First-principles data

bare Ru(0001) surface, surface Ru atom (bonded to H and 9 Ru, and to Si of the adsorbate; 0.1 Å above the adsorbate-free surface's top heavy atom; one of 2 alike) beside reacted SiH2(NEt2)2 (split into C8H20N2Si (on Ru) and 2 × H (on Ru)), θ = 0.63 nm⁻² by PBEsol ΔSCF on r2SCAN+rVV10 geometries (remark: its lab check passed, but had no case like this; other products may be lower) => binding energy E_b of the ruthenium 3d5/2 level with respect to the Fermi energy after calibration to one experimental line 279.61 eV, Ru 3d5/2 relative binding energy (substrate line set to zero) -0.39 eV
bare RuAl(110), surface Ru atom (bonded to H, 6 Al and 4 Ru, and to C of the adsorbate; 0.1 Å above the adsorbate-free surface's top heavy atom; one of 3 alike) beside reacted (benzene)(1,3-cyclohexadiene)ruthenium (split into C12H13Ru (on Al and Ru) and H (on Ru)), coverage 1.00 per nm² by r2SCAN ΔSCF on r2SCAN+rVV10 geometries (remark: its lab check passed, but had no case like this; its calibration, in a metal, may not carry over; other products may be lower) => binding energy E_b of the ruthenium 3d5/2 level with respect to the Fermi energy after calibration to one experimental line 279.06 eV